A neutral S vacancy in a sheet of WSSe (36-atom cell) was studied in AM05 (remark: doubtful), where its CBM depth below vacuum equals 4.4 eV.
Within DFT-PBEsol, Si$_{2}$CGe (P3m1) is found to have a length of lattice vector a of 3.375 Å and a c of 17.97 Å.
Within PBE+D3(BJ), Te replacing Se (site 2 of 3) in ordered GaSe$_{0.75}$S$_{0.25}$ (P3m1) (1 out of 12) is found to have a length of lattice vector a of 3.747 Å, a c of 15.88 Å, a mean dopant-site bond length (CN = 3) of 2.616 Å and a change in cell volume per atom of 1.644 %.
AlInGaSb$_{3}$ (P1) was studied in PET-OMAD-S (machine-learned potential), where its E$_{form}$ equals -0.1 eV/atom.